tungsten germanide (WGe2) [No. 139] / DFT (LDA) / ΔEf 0.0 eV per atom
Zn3AsBrCl2 [No. 6] / r²SCAN+rVV10 (remark: doubtful: it includes the strain energy of another functional's geometry) / ΔEf -0.9 eV per atom
intermetallic Co2AgGa2 [No. 164] / PET-OMat-S (machine-learned potential) / ΔEf 0.1 eV per atom
titanium germanide (TiGe2) [No. 139] / DFT (LDA) / ΔEf -0.3 eV per atom
cadmium beryllium telluride (Cd4BeTe5) [No. 160] / DFT (PBEsol) / ΔEf -0.3 eV per atom
gold gallium sulfide (AuGaS2) [No. 84] / DFT (r2SCAN) / ΔEf -0.5 eV per atom
zirconium gallium nitride (Zr3GaN) [No. 63] / optPBE-vdW / ΔEf -1.1 eV per atom
ordered Ba0.5Ca0.5S [No. 166] / vdW-DF-cx / ΔEf -2.4 eV per atom
Au2SiSe3 [No. 9] / hybrid DFT (HSE06) / ΔEf -0.2 eV per atom
strontium lanthanum silver germanide (SrLaAg2Ge2) [No. 164] / DFT (PBEsol) / ΔEf -0.6 eV per atom
barium beryllium arsenide (BaBe2As2) [No. 139] / SCAN / ΔEf -0.8 eV per atom
BaCuTe2 [I-4m2] / WC / ΔEf -0.9 eV per atom
tungsten zirconium silicide (WZrSi2) [No. 44] / vdW-DF-cx (remark: doubtful: it includes the strain energy of another functional's geometry) / ΔEf -0.2 eV per atom
ordered Mg0.5Zn0.5SiP2 [No. 82] / PET-OMAD-S (machine-learned potential) / ΔEf -0.4 eV per atom
Hf2SbS [No. 160] / BLYP (remark: doubtful: it includes the strain energy of another functional's geometry) / ΔEf -0.7 eV per atom
ordered K0.25Na1.75Se [No. 215] / DFT (PBEsol) / ΔEf -1.0 eV per atom